Calculated properties

compound  symmetry  case  theory  remark  result  experimental value
rock-salt strontium telluride  Fm$\bar{3}$m, #225  -  G0W0+BSE  -  refractive index at 589 nm with excitons 2.529  refractive index 2.408 (at 589 nm)
BeLiVO$_4$  I$\bar{4}$, #82  under biaxial strain of +2.25% in the (100) plane  DFT (PBEsol)  -  volume 11 Å³ per atom  -
Ag3InCu2Sn2  Amm2  on the lattice of Ag3AuCu2Sn2  DFT-LDA  -  density of states within about 0.2 eV of the Fermi level 0.246 states/eV per atom  -
Pd$_7$In  I4/mmm, #139  +3% [100] uniaxial strain  PET-MAD-S 1.6 (machine-learned potential)  without LO-TO splitting  highest zone-center phonon 211 cm⁻¹  -